Calculations on those unreacted O-H bonds that were held in place (3 per cell) around the step O-H* + O-Hf(NEtMe)3* → (O)2Hf(NEtMe)2* + HNEtMe (earlier: Hf(NEtMe)4 binds at O-H and loses NEtMe as HNEtMe) on a-SiO2 (4.1 OH/nm²) (1.5 nm² cell) with finite-field PBEsol (remark: not checked against measurements; one small patch, and a learned potential made the glass; the product may have lower forms; each bond is taken as a local mode) yield a total IR absorption intensity of these bonds' stretches in the step's product state (E-field along the surface normal) of 28 km/mol.
Calculations on the (Sr(Hf) + V(O)) complex in monoclinic hafnium(IV) oxide (P21/c, monoclinic) (charge -1, spin 1/2, on the O site with 3 Hf at a mean 2.08 Å, about C1 symmetry, nucleus: O with 3 Hf at 2.05 to 2.16 Å, 3.72 Å from the atom with the most spin) with HSE06 yield an isotropic hyperfine parameter a for ¹⁷O of -9.84 MHz, an axial component of the ¹⁷O hyperfine tensor, (A∥ − A_iso)/2 of -1.58 MHz, an e²qQ/h for ¹⁷O of 1.55 MHz, a quadrupole asymmetry parameter of 0.51, a Voronoi spin population of the atom of 0.041 electrons and a s-orbital spin population in the atom's PAW sphere of 0.001 electrons.